Calculated properties

When Na3Dy2TmTe6 [C2/m] is calculated with r²SCAN+rVV10, the volume is 30.7 Å³ per atom.
We ran r²SCAN+rVV10 on Ge1 Te5 Tl2 [P4/mbm] and found that its volume is 32.3 Å³ per atom.
When Co2 Cu1 Hf4 Ir1 [R-3m] is calculated with DFT (r2SCAN), the volume is 16.5 Å³ per atom.
We ran DFT (r2SCAN) on Ba4 In3 Zn1 [P4/mmm] and found that its volume is 37.6 Å³ per atom.
When Mo4 W5 [C2/m] is calculated with DFT (r2SCAN), the volume is 15.8 Å³ per atom.
We ran DFT (r2SCAN) on Au1 Ru2 Y3 [P4/mmm] and found that its volume is 20.7 Å³ per atom.
We ran DFT (r2SCAN) on SrAu11Ge [C2/m] and found that its volume is 19.4 Å³ per atom.
When Ag2 In1 S4 Sn1 [Pmn21] is calculated with r²SCAN+rVV10, the volume is 24.6 Å³ per atom.
When Mo4Cr [I4/m] is calculated with DFT (r2SCAN), the volume is 15.0 Å³ per atom.
When B4 Co19 Si8 [C2] is calculated with DFT (r2SCAN), the volume is 9.9 Å³ per atom.
We ran DFT (r2SCAN) on Ge4 Ta3 U2 [Pnma] and found that its volume is 18.9 Å³ per atom.
When Co1 In1 Se3 Ta1 [P21/m] is calculated with DFT (r2SCAN), the volume is 22.7 Å³ per atom.